Li2LaTa2O7 [I4/mmm] / r2SCAN / net moment 0.00 μB per atom
RbAg2Br3 [Cmc21] / r2SCAN+rVV10 / net moment 0.00 μB per atom
CsAuO₂ [No. 63] / r2SCAN / net moment 0.00 μB per atom
Cs₃Fe₄S₆ [No. 12] / r2SCAN / net moment 0.00 μB per atom
GeSiF8 [I41/a] / r2SCAN+D4 / net moment 0.00 μB per atom
Pb2Al2Sb2Te3 [R-3m] / r2SCAN+rVV10 / net moment 0.00 μB per atom
NaAgTiF₆ [No. 163] / r2SCAN / net moment 0.00 μB per atom
Ba₂PBr [No. 166] / r2SCAN+rVV10 / net moment 0.00 μB per atom
iron(II,III) oxide (Fe₃O₄) [No. 11] / r2SCAN+U / net moment 0.00 μB per atom [measured: Fe3O4 (Fd-3m): saturation moment per atom = 0.586 μB (approximate)]
bis(hydrazine)manganese(II) chloride (MnN₄H₈Cl₂) [No. 12] / r2SCAN+rVV10 / net moment 0.00 μB per atom
NiPd₃Be [No. 99] / r2SCAN (remark: the magnetic order is undecided) / net moment 0.00 μB per atom
BPN₂F₂ [No. 4] / r2SCAN / net moment 0.00 μB per atom
lithium thioantimonate (Li₃SbS₄) [No. 161] / r2SCAN / net moment 0.00 μB per atom
KBaHgBi [P4/nmm] / r2SCAN / net moment 0.00 μB per atom
Cs2NiAs2 [Cmcm] / r2SCAN+rVV10 / net moment 0.00 μB per atom
thorite (thorium silicate) / r2SCAN0 / net moment 0.00 μB per atom
CsLu₅Se₈ [No. 12] / r2SCAN+rVV10 / net moment 0.00 μB per atom
silver iron sulfide (AgFeS₂) [No. 26] / r2SCAN / net moment 0.00 μB per atom
BaBi₂F₈ [No. 44] / PBE / net moment 0.00 μB per atom
Cs₂Ag₂CrSe₄ [No. 72] / r2SCAN+rVV10 (remark: the magnetic order is undecided) / net moment 0.22 μB per atom
CsGeBrCl₂ [No. 8] / r2SCAN+rVV10 / net moment 0.00 μB per atom
HfBe [No. 221] / r2SCAN / net moment 0.00 μB per atom
Ca₂CdN₂ [No. 139] / r2SCAN+rVV10 / net moment 0.00 μB per atom
Ni₂AlSi [No. 4] / PBE / net moment 0.00 μB per atom
ScCoSn [No. 62] / r2SCAN / net moment 0.00 μB per atom
NaTe [No. 132] / r2SCAN / net moment 0.00 μB per atom
titanite-type NaFe(AsO₄)F / r2SCAN+U / net moment 0.00 μB per atom
Ba3Fe2O6 [I4/mmm] / r2SCAN / net moment 0.00 μB per atom
NaCuZnTe₂ [No. 160] / r2SCAN / net moment 0.00 μB per atom
Ca₂LaH₇ [No. 71] / r2SCAN / net moment 0.00 μB per atom
Ag3HgAsO4 [P1] / HSE06+D3 / net moment 0.00 μB per atom
orthorhombic CsAgCl₂ / PBE / net moment 0.00 μB per atom